First-principles data

[DFT-HSE06] Ta9Cu in Cmmm: electronic density of states near the Fermi level (within about 0.2 eV) = 0.852 states/eV per atom
[DFT-r2SCAN] Hf4N in #64, under 7.5 GPa: volume per atom = 18 Å3/atom
[DFT-r2SCAN] TaPtSi in Pnma, +1.5% biaxial strain in the (001) plane: longest Pt–neighbour distance in the first coordination sphere = 2.537 angstrom, strain along the (001) plane normal = -1.374 %
[vdW-DF-C09] LaIBr in #11: formation enthalpy = -1.9 eV atom⁻¹
[optB86b-vdW] Ce2GaAl4Si in #38: volume per atom = 20 Å3/atom
[SOGGA11] Mo2RuNiSi2 in #160: calculated E_gap = 0.0 eV
[LDA (VWN)] TaCoNi2 in #38, (001) in-plane biaxial strain of -1.5%: electronic density of states near the Fermi level (within about 0.2 eV) = 0.393 states/eV per atom
[WC] VCo7 in #187 (remark: doubtful): magnetic moment = 1.0 Bohr magnetons per atom